With GGA-PBEsol, we obtain for Mg at the Σ5 (001) twist grain boundary in fcc Rh (one solute atom per 0.72 nm²) (remark: the same calculation in r2SCAN missed its lab check) a minimum segregation energy over all sites, relative to a substitutional site in bulk Rh (negative if bound) of -0.49 eV.